formula; symmetry; functional; remark; top zone-centre optical mode [cm⁻¹]
Ir2MnSc2Sn; P-3m1; r²SCAN; without LO-TO splitting; 270
Ru3Zr5; P4/mmm; CHGNet 0.3.0 (machine-learned potential); without LO-TO splitting; 172
CaMoSe4; I41/a; PBEsol; "doubtful: differences from other cells or methods may come from unequal k-meshes, smearings or other settings; without LO-TO splitting"; 336
CuMoTiV; F-43m; MACE-MPA-0 (machine-learned potential); without LO-TO splitting; 205